We ran r2SCAN shifted to the HSE06 gap on Eu2TmTaO6 (C2/m) and found that its refractive index at long wavelengths is 2.20, its electronic permittivity is 4.86, its refractive index at 589 nm is 2.51, its birefringence at long wavelengths is 0.030, its birefringence at 589 nm is 0.172 and its onset of direct absorption at 1 per μm is 1.97 eV.
We ran r2SCAN shifted to the HSE06 gap on tetragonal KLiHgS2 (#119) and found that its refractive index at long wavelengths is 2.27, its electronic permittivity is 5.18, its refractive index at 589 nm is 2.57, its birefringence at long wavelengths is 0.010, its birefringence at 589 nm is 0.039 and its onset of direct absorption at 1 per μm is 2.03 eV.
We ran r2SCAN+rVV10 shifted to the HSE06 gap on C18H24CdN10O6 (P-1) and found that its refractive index at long wavelengths is 1.70, its electronic permittivity is 2.88, its refractive index at 589 nm is 1.73, its birefringence at long wavelengths is 0.176, its birefringence at 589 nm is 0.192 and its Abbe number is 36.
We ran r2SCAN shifted to the HSE06 gap on SrPd4O8 (R-3m) and found that its refractive index at long wavelengths is 2.45, its electronic permittivity is 6.02, its refractive index at 589 nm is 2.69, its birefringence at long wavelengths is 0.504, its birefringence at 589 nm is 0.652 and its onset of direct absorption at 1 per μm is 1.60 eV.
We ran r2SCAN+rVV10 shifted to the HSE06 gap on monoclinic K4AgAuP2 (#12) and found that its refractive index at long wavelengths is 2.58, its electronic permittivity is 6.66, its refractive index at 589 nm is 3.38, its birefringence at long wavelengths is 0.612, its birefringence at 589 nm is 1.637 and its onset of direct absorption at 1 per μm is 2.05 eV.
When monoclinic Ag2GeS3 (#14) is calculated with r2SCAN shifted to the HSE06 gap, the refractive index at long wavelengths is 2.49, the electronic permittivity is 6.19, the refractive index at 589 nm is 2.70, the birefringence at long wavelengths is 0.063, the birefringence at 589 nm is 0.096 and the onset of direct absorption at 1 per μm is 2.29 eV.
When tetragonal FrPb2Cl5 (#140) is calculated with r2SCAN+rVV10 shifted to the HSE06 gap, the refractive index at long wavelengths is 2.00, the electronic permittivity is 4.00, the refractive index at 589 nm is 2.06, the birefringence at long wavelengths is 0.064, the birefringence at 589 nm is 0.075 and the Abbe number is 23.
When AgCdCl6 (P-1) is calculated with r2SCAN+rVV10 shifted to the HSE06 gap, the refractive index at long wavelengths is 2.01, the electronic permittivity is 4.03, the refractive index at 589 nm is 1.52, the birefringence at long wavelengths is 0.478, the birefringence at 589 nm is 0.881 and the onset of direct absorption at 1 per μm is 1.57 eV.
We ran r2SCAN shifted to the HSE06 gap on monoclinic Sr2CdO2Br2 (#12) and found that its refractive index at long wavelengths is 1.87, its electronic permittivity is 3.51, its refractive index at 589 nm is 1.91, its birefringence at long wavelengths is 0.030, its birefringence at 589 nm is 0.034 and its Abbe number is 32.
We ran r2SCAN+rVV10 shifted to the HSE06 gap on K2SnAs2 (Ibam) and found that its refractive index at long wavelengths is 2.56, its electronic permittivity is 6.54, its refractive index at 589 nm is 3.11, its birefringence at long wavelengths is 0.357, its birefringence at 589 nm is 0.340 and its onset of direct absorption at 1 per μm is 2.08 eV.
We ran r2SCAN shifted to the HSE06 gap on LiSc2RuO6 (P21/c) and found that its refractive index at long wavelengths is 2.36, its electronic permittivity is 5.55, its refractive index at 589 nm is 2.52, its birefringence at long wavelengths is 0.089, its birefringence at 589 nm is 0.110 and its onset of direct absorption at 1 per μm is 2.69 eV.
When MgMn5Ti(PO4)6 (P1) is calculated with r2SCAN+U shifted to the HSE06 gap, the refractive index at long wavelengths is 1.78, the electronic permittivity is 3.19, the refractive index at 589 nm is 1.86, the birefringence at long wavelengths is 0.089, the birefringence at 589 nm is 0.108 and the onset of direct absorption at 1 per μm is 1.71 eV.
We ran r2SCAN+rVV10 shifted to the HSE06 gap on triclinic C18H30N4S2 (#2) and found that its refractive index at long wavelengths is 1.68, its electronic permittivity is 2.82, its refractive index at 589 nm is 1.71, its birefringence at long wavelengths is 0.194, its birefringence at 589 nm is 0.215 and its Abbe number is 35.
When cubic MgNbRuAl (#216) is calculated with r2SCAN shifted to the HSE06 gap, the refractive index at long wavelengths is 4.86, the electronic permittivity is 23.6, the refractive index at 589 nm is 7.00, the onset of direct absorption at 1 per μm is 1.65 eV, the computed onset above band gap is 0.83 eV and the onset of direct absorption at 10 per μm is 1.72 eV.
When C13H13NO6 (P-1) is calculated with r2SCAN+rVV10 shifted to the HSE06 gap, the refractive index at long wavelengths is 1.81, the electronic permittivity is 3.27, the refractive index at 589 nm is 1.92, the birefringence at long wavelengths is 0.509, the birefringence at 589 nm is 0.721 and the onset of direct absorption at 1 per μm is 3.03 eV.
When rhombohedral Ba6P3N (#148) is calculated with r2SCAN+rVV10 shifted to the HSE06 gap, the refractive index at long wavelengths is 2.63, the electronic permittivity is 6.92, the refractive index at 589 nm is 3.03, the birefringence at long wavelengths is 0.052, the birefringence at 589 nm is 0.081 and the onset of direct absorption at 1 per μm is 1.72 eV.
When monoclinic Rb2Li2SnO4 (#12) is calculated with r2SCAN shifted to the HSE06 gap, the refractive index at long wavelengths is 1.79, the electronic permittivity is 3.20, the refractive index at 589 nm is 1.82, the birefringence at long wavelengths is 0.028, the birefringence at 589 nm is 0.029 and the Abbe number is 39.
We ran r2SCAN shifted to the HSE06 gap on hexagonal Y3AlVS7 (#173) and found that its refractive index at long wavelengths is 2.48, its electronic permittivity is 6.16, its refractive index at 589 nm is 2.62, its birefringence at long wavelengths is 0.033, its birefringence at 589 nm is 0.056 and its onset of direct absorption at 1 per μm is 2.85 eV.
We ran r2SCAN+U shifted to the HSE06 gap on trigonal AgNiRuF6 (#163) and found that its refractive index at long wavelengths is 1.64, its electronic permittivity is 2.69, its refractive index at 589 nm is 1.67, its birefringence at long wavelengths is 0.041, its birefringence at 589 nm is 0.042 and its onset of direct absorption at 1 per μm is 2.76 eV.
When cubic K2TlRhF6 (#225) is calculated with r2SCAN shifted to the HSE06 gap, the refractive index at long wavelengths is 1.67, the electronic permittivity is 2.80, the refractive index at 589 nm is 1.71, the Abbe number is 23, the onset of direct absorption at 1 per μm is 4.26 eV and the computed onset above band gap is 0.03 eV.
Experiment gives MgGeO3 (phase not stated) a refractive index of 1.759 (at 589 nm, greatest principal value). When ilmenite-type MgGeO3 (R-3) is calculated with r2SCAN shifted to the HSE06 gap, the refractive index at long wavelengths is 1.80, the electronic permittivity is 3.22, the refractive index at 589 nm is 1.81, the birefringence at long wavelengths is 0.036, the birefringence at 589 nm is 0.037 and the Abbe number is 62.
We ran r2SCAN shifted to the HSE06 gap on orthorhombic NaCa4(BO3)3 (#40) and found that its refractive index at long wavelengths is 1.70, its electronic permittivity is 2.88, its refractive index at 589 nm is 1.71, its birefringence at long wavelengths is 0.039, its birefringence at 589 nm is 0.041 and its Abbe number is 61.
When monoclinic Pr3Si2O7Cl3 (#4) is calculated with r2SCAN shifted to the HSE06 gap, the refractive index at long wavelengths is 1.86, the electronic permittivity is 3.47, the refractive index at 589 nm is 1.89, the birefringence at long wavelengths is 0.023, the birefringence at 589 nm is 0.025 and the Abbe number is 46.
We ran r2SCAN+U shifted to the HSE06 gap on tetragonal Ba4Sn3MoO12 (#139) and found that its refractive index at long wavelengths is 2.09, its electronic permittivity is 4.37, its refractive index at 589 nm is 2.15, its birefringence at long wavelengths is 0.037, its birefringence at 589 nm is 0.047 and its onset of direct absorption at 1 per μm is 3.41 eV.